First-principles data

According to B3LYP-D4/C-PCM, the second saddle point along the reaction path for Si–O bond rupture by NH$_{3}$ in water-solvated Si(OSiH$_{3}$)$_{3}$-OH (cluster model for SiO$_{2}$) (3 further explicit waters, etchant at 1 mol/L, associative path; at this point: 2 H transfers) has a r(Si–O_leaving) of 1.707 Å and an imag. freq. (abs. value) of 714 cm-1. At the B3LYP-D4/C-PCM level, the second intermediate in Si–O bond cleavage of Si(OH)$_{3}$-OSi(OH)$_{3}$ (SiO$_{2}$ cluster model) by HF in water (4 further explicit waters, etchant at 1 mol/L, associative path; at this point: adduct) shows a r(Si–O_leaving) of 1.887 Å, a Si-F bond length (entering group) of 1.695 Å and an entering group–reaction centre–leaving group bond angle of 180 degrees. According to B3LYP-D4/C-PCM, the third transition state in the aqueous cleavage of the Si-O bond of Si(OH)2F-OH by HF with H3PO4 (3 further explicit waters, etchant at 1 mol/L, its parts already together, associative path; at this point: Si-O breaks) has a r(Si–O_leaving) of 2.156 Å and an imag. freq. (abs. value) of 125 cm-1. At the B3LYP-D4/C-PCM level, the third intermediate in the aqueous cleavage of the Si-O bond of Si(NH2)3-OSiH3 (a cluster model of silicon oxynitride) by HF2⁻ with NH4⁺ (3 further explicit waters, etchant at 1 mol/L, its parts already together, associative path; at this point: adduct) shows a r(Si–O_leaving) of 1.750 Å, a Si-F bond length (entering group) of 1.746 Å and an entering group–reaction centre–leaving group bond angle of 89 degrees. At the B3LYP-D4/C-PCM level, intermediate II of the aqueous-phase hydrolysis of Si–O in SiF$_{3}$–OSiH$_{3}$ (SiO$_{2}$ cluster) (no further explicit waters, etchant at 1 mol/L, associative path; at this point: adduct) shows a r(Si–O_leaving) of 1.960 Å. At the ωB97X-D3(BJ) level, the gas-phase protonolysis TS for Si(OCH$_{3}$)$_{4}$ + CH$_{3}$SH → Si(OCH$_{3}$)$_{3}$(SCH$_{3}$) + CH$_{3}$OH (reaction path with spin multiplicity 1) shows a Si-O distance (breaking bond) of 1.79 Å, a Si-O Mayer bond order (breaking bond) of 0.77, a H-S distance (breaking bond) of 1.77 Å, a H-S Mayer bond order (breaking bond) of 0.40, a Si···S separation in the nascent bond of 2.57 Å and a Mayer bond order between the bond-forming Si and S atoms of 0.61. At the ωB97X-D3(BJ) level, the reactant adduct in the vapor-phase ligand-exchange step SiH$_{3}$OCH$_{3}$ + BH$_{3}$ → SiH$_{4}$ + BH$_{2}$OCH$_{3}$ (total electron spin 0) shows a r(Si–O) of the scissile bond of 1.70 Å, a MBO(Si–O) for the bond broken during the reaction of 0.89, a r(B–H) of the scissile bond of 1.22 Å, a MBO(B–H) for the bond broken during the reaction of 0.91, a Si-H bond distance (bond that forms during the reaction) of 2.54 Å and a Mayer bond order of the Si–H bond formed in the reaction of 0.06. At the B3LYP-D4/C-PCM level, the second transition state in the aqueous cleavage of the Si-O bond of Si(NH2)2(OH)-OSiH3 (a cluster model of silicon oxynitride) by HF2⁻ with NH4⁺ (3 further explicit waters, etchant at 1 mol/L, its parts already together, associative path; at this point: H transfer) shows a r(Si–O_leaving) of 1.650 Å and an imag. freq. (abs. value) of 1011 cm-1. At the B3LYP-D4/C-PCM level, TS3 for Si–O cleavage by H$_{3}$PO$_{4}$ in the SiO$_{2}$ cluster model SiF$_{3}$-OSiH$_{3}$ in aqueous solution (4 further explicit waters, etchant at 1 mol/L, associative path; at this point: H transfer) shows a r(Si–O_leaving) of 1.817 Å and an imag. freq. (abs. value) of 596 cm-1. According to B3LYP-D4/C-PCM, the first transition state in the aqueous cleavage of the Si-O bond of Si(CH3)2-O in the ring Si(CH3)2O(SiH2O) (a cluster model of a low-k organosilicate) by HF (3 further explicit waters, etchant at 1 mol/L, associative path; at this point: Si-F forms and H transfer) (remark: a structure keeps a stray imaginary mode) has a r(Si–O_leaving) of 1.770 Å, an imag. freq. (abs. value) of 181 cm-1, an interatomic distance r(Si-F) for the developing bond of 2.323 Å and a ∠(incoming group···central atom–leaving group) of 165 degrees. At the B3LYP-D4/C-PCM level, the first transition state in the aqueous cleavage of the Si-O bond of Si(CH2OH)(OH)2-OSiH3 (a cluster model of a low-k film or a silane's monolayer) by HF2⁻ (3 further explicit waters, etchant at 1 mol/L, associative path; at this point: Si-F forms) shows a r(Si–O_leaving) of 1.683 Å, an imag. freq. (abs. value) of 140 cm-1, an interatomic distance r(Si-F) for the developing bond of 2.160 Å and a ∠(incoming group···central atom–leaving group) of 178 degrees. According to B3LYP-D4/C-PCM, the first transition state in the aqueous cleavage of the Si-O bond of Si(NH2)3-OSiH3 (a cluster model of silicon oxynitride) by HF2⁻ with NH4⁺ (3 further explicit waters, etchant at 1 mol/L, its parts already together, associative path; at this point: Si-F forms) has a r(Si–O_leaving) of 1.649 Å, an imag. freq. (abs. value) of 93 cm-1, an interatomic distance r(Si-F) for the developing bond of 2.462 Å and a ∠(incoming group···central atom–leaving group) of 176 degrees.